Simulation summary

With B1WC, we obtain for PbGeSnSSe2 (space group Amm2) (remark: doubtful: it includes the strain energy of another functional's geometry) a mixing energy relative to Pb2SnSSe2 and Ge2SnSSe2 in the I4mm structure of 26.92 meV per atom.